Simulation summary

Task: estimate the HSE06 hybrid DFT result for Al2ZnSiN4 [I-42m].
Answer: V/N 10.3 Å³/atom

Q: What does v2-sregTM give for In2AuTi [P4/mmm]?
A: The density of electronic states g(E) within roughly 0.4 eV on either side of the Fermi level is 0.551 states/eV per atom.

Task: estimate the PET-OMat-S (machine-learned potential) result for AgRh2Sr6 [P-31m].
Answer: V/N 39.6 Å³/atom

Q: What does r2SCAN meta-GGA give for the (11-20) surface of Y2CF2 [P-3m1] (7.3 Å film)?
A: The E_surf is 1.53 J m⁻².

Task: estimate the SevenNet-l3i5 (machine-learned potential) result for dititanium carbide [Pnma].
Answer: formation energy -0.72 eV per atom

Task: estimate the GGA-PBEsol result for Hg substituting for Al (Hg_Al) in chalcopyrite copper aluminum diselenide [I-42d] (substituted fraction x = 1/8).
Answer: substitution energy 1.93 eV

Task: estimate the r2SCAN meta-GGA result for neutral interstitial O (O_i) in Zr8NO3 [C2/m] (36-atom host supercell).
Answer: density of electronic states g(E) within roughly 0.4 eV on either side of the Fermi level 0.388 states/eV per atom

Task: estimate the rev-vdW-DF2 result for a neutral I-site vacancy (V_I) in YHBrI [P-6m2] (32-atom host supercell).
Answer: average outward relaxation of the first-neighbor shell around the defect -0.042 Å and maximum atomic displacement in the host lattice 0.093 Å